Computed values

According to PBEsol, Li3TaNb2O9 (Cm) has a mean distance between the lithium site and the 12 closest atoms of 2.738 angstrom.